With DFT-HSE06, we obtain for the gallium-hydrogen pair (Ga_{Al}–H_{i}) in theta-aluminum(III) oxide (space group C2/m) (charge 0, spin 1/2, on the Al site with 4 O at a mean 1.77 Å, about C1 symmetry, nucleus: O with 1 Ga at 1.83 Å and 2 Al at 1.83 to 1.86 Å, 2.24 Å from the atom with the most spin) (remark: this charge is never the stable one) an atomic p spin population ρp (PAW sphere) of 0.041 electrons.

Calculations on the aluminum-lithium pair (Al_{Ga}–Li_{Ga}) in beta-gallium sesquioxide (charge 0, spin 1, on the Ga site with 4 O at a mean 1.84 Å and the Ga site with 6 O at a mean 2.00 Å, about C1 symmetry, nucleus: O with 3 Ga at 1.85 to 2.00 Å, 2.49 Å from the atom with the most spin) with DFT-HSE06 yield an atomic p spin population ρp (PAW sphere) of 0.114 electrons.

With DFT-HSE06, we obtain for the magnesium-titanium pair (Mg_{Zr}–Ti_{Zr}) in m-zirconium(IV) oxide (charge -1, spin 1/2, about C1 symmetry, nucleus: O with 1 Mg at 2.17 Å and 2 Zr at 2.21 to 2.26 Å, with the most spin) (remark: this charge is never the stable one) an atomic p spin population ρp (PAW sphere) of 0.685 electrons.

With DFT-HSE06, we obtain for the indium-zirconium pair (In_{Hf}–Zr_{Hf}) in m-hafnium(IV) oxide (charge +1, spin 1, about C1 symmetry, nucleus: O with 3 Hf at 2.10 to 2.15 Å and 1 O at 2.32 Å, 5.05 Å from the atom with the most spin) an atomic p spin population ρp (PAW sphere) of 0.279 electrons.

With DFT-HSE06, we obtain for Sc on Al's site next to a vacancy of Al in wurtzite AlN (space group P63mc) (charge 0, spin 3/2, about Cs symmetry, nucleus: N with 3 Al at 1.88 to 1.91 Å, 3.5 Å from the atom with the most spin) an atomic p spin population ρp (PAW sphere) of 0.464 electrons.

With DFT-HSE06, we obtain for the boron-sodium pair (B_{Si}–Na_{i}) in low quartz (silicon(IV) oxide) (charge -1, spin 1/2, about C1 symmetry, nucleus: O with 2 Si at 1.62 to 1.63 Å, 3.26 Å from the atom with the most spin) (remark: this charge is never the stable one) an atomic p spin population ρp (PAW sphere) of 0.010 electrons.